DFT results

compound	space group	theory	result
ZrCu	Pnma	r2SCAN	closest Cu–Cu contact distance 2.58 Å; NN Zr–Cu separation 2.71 Å
C12H32N2O20P4Sn6	P-1	r2SCAN+rVV10	NN H–O separation 0.98 Å; NN N–H separation 1.04 Å; NN H–C separation 1.09 Å; NN P–O separation 1.51 Å; NN Sn–O separation 2.07 Å
C13H12FNO4	P-1	r2SCAN+rVV10	NN H–N separation 1.02 Å; NN C–H separation 1.08 Å; NN C–O separation 1.22 Å; NN C–F separation 1.35 Å; closest C–C contact distance 1.38 Å
Sr2InNpS6	P21/c	r2SCAN+rVV10	NN Np–S separation 2.58 Å; NN In–S separation 2.59 Å; NN Sr–S separation 2.96 Å
Pd5SbTe	P4/mmm	r2SCAN	NN Pd–Te separation 2.69 Å; closest Pd–Pd contact distance 2.80 Å; NN Pd–Sb separation 2.80 Å
La3YRu8P8	P4/mmm	r2SCAN	NN Ru–P separation 2.32 Å; NN Y–P separation 3.10 Å; NN La–P separation 3.25 Å
FePt12Al3	P4/mmm	r2SCAN	NN Pt–Al separation 2.74 Å; NN Fe–Pt separation 2.75 Å; closest Pt–Pt contact distance 2.75 Å
Rh2GeAs	Pmc21	r2SCAN	NN Rh–As separation 2.44 Å; NN Rh–Ge separation 2.45 Å
La2OTe2	Ibam	r2SCAN+rVV10	NN La–O separation 2.41 Å; NN La–Te separation 3.28 Å
ZrTa2Ga2	P4/mbm	r2SCAN	closest Ga–Ga contact distance 2.48 Å; NN Ta–Ga separation 2.67 Å; NN Zr–Ga separation 2.80 Å
Hf2CoCuGe2	P3m1	r2SCAN	NN Co–Ge separation 2.44 Å; NN Cu–Ge separation 2.44 Å; NN Hf–Co separation 2.57 Å; NN Hf–Cu separation 2.66 Å
Sc4Pt5Cu	P4/mmm	r2SCAN	closest Pt–Pt contact distance 2.69 Å; NN Sc–Cu separation 2.69 Å; NN Sc–Pt separation 2.74 Å
CaCo2Ga9	P6/mmm	r2SCAN	NN Co–Ga separation 2.25 Å; NN Ca–Ga separation 3.38 Å
RhAu2In2Bi2	C2/m	r2SCAN	NN Rh–In separation 2.71 Å; NN Rh–Bi separation 2.74 Å; NN Au–In separation 2.81 Å
K2CdUS4	P2/m	r2SCAN+rVV10	NN U–S separation 2.69 Å; NN Cd–S separation 2.75 Å; NN K–S separation 3.10 Å
Y11Mg9Pd4	Cmmm	r2SCAN	NN Y–Pd separation 2.86 Å; NN Mg–Pd separation 3.10 Å; NN Y–Mg separation 3.23 Å
La4AgC	C2/c	r2SCAN	NN La–C separation 2.44 Å; NN La–Ag separation 3.26 Å
K2AgBr3	Pnma	r2SCAN+rVV10	NN Ag–Br separation 2.68 Å; NN K–Br separation 3.23 Å
ThPdBeSi2	I-4m2	r2SCAN	closest Si–Si contact distance 2.40 Å; NN Be–Si separation 2.42 Å; NN Pd–Si separation 2.42 Å; NN Th–Si separation 3.13 Å
SrNiZn2	R3m	r2SCAN	NN Ni–Zn separation 2.45 Å; closest Zn–Zn contact distance 2.51 Å; NN Sr–Ni separation 2.98 Å
K2Os(NO)(NO2)2Cl3	P21/m	r2SCAN	NN N–O separation 1.15 Å; NN Os–N separation 1.74 Å; NN Os–Cl separation 2.34 Å; NN K–O separation 2.77 Å
Sc3AgO	Pm-3m	r2SCAN	NN Sc–O separation 2.19 Å; NN Sc–Ag separation 3.10 Å
Hf4CoZn3	P4/mmm	r2SCAN	NN Hf–Co separation 2.77 Å; NN Hf–Zn separation 2.84 Å
MnRh3Al2	P4/mmm	r2SCAN	NN Rh–Al separation 2.55 Å; NN Mn–Rh separation 2.65 Å